First-principles data

At the DFT-r2SCAN level, the (131) face of NaSrInO3 (sodium strontium indium oxide) (C2/m) shows a surface formation energy of 0.63 J m⁻².
At the DFT-r2SCAN level, Lu5Y6AgO18 (lutetium yttrium silver oxide) (Cm) shows a modulus of rigidity (G) of 63 GPa and an elastic modulus of 165 GPa.